First-principles data

PBEsol run on Ti6Nb3Fe2Co (Cmmm) finished: energy relative to the composition-weighted average of Ti2NbCo and Ti2NbFe in their P4/mmm forms = 4.652 meV per atom, ν (Hill average) = 0.366, longitudinal sound velocity v_l (polycrystalline) = 5.739 km s⁻¹, transverse wave speed c_T in a polycrystalline solid = 2.635 km s⁻¹, θ_D from elastic constants = 360.6 K